Simulation summary

crystal & functional & electrically active surface concentration [10¹⁹ cm⁻³] \\
\hline
doped Ge layer (d = 60 nm, N_P = 6×10¹⁹ cm⁻³) on a substrate with N_Ga = 1×10¹⁸ cm⁻³ after diffusion for t = 10000 s at T = 630 °C & VASP (PBE) & 4.71 \\
40 nm of silicon doped with phosphorus to 1×10²¹ cm⁻³ over a background boron concentration of 1×10¹⁸ cm⁻³ following a 0.0012 s anneal at 1120 °C & r2SCAN solubility by mass action in a pair-diffusion simulation & 23.0 \\